crystal & symmetry & system & theory & remark & result \\
\hline
monoclinic HfO2 & P21/c & Se on O's site, on the O site with 3 Hf neighbours at a mean 2.08 Å, net spin 1 μB at charge +3 and 0 μB at charge +2 & HSE06 & it has rearranged away from the named sites; one charge is never the lowest (negative U) & total mass-weighted distortion ΔQ (+3/+2) 3.64 amu^½ Å; maximum atomic displacement between charge states +3 and +2 0.24 Å \\
beta-trisilicon tetranitride & P63/m & silicon self-interstitial, total magnetic moment 1 μB for q = -3 and 0 μB for q = -4, metastable configuration at q = -4 & DD-r2SCAN & an unsure charge correction & total mass-weighted distortion ΔQ (-3/-4) 0.94 amu^½ Å; maximum atomic displacement between charge states -3 and -4 0.06 Å \\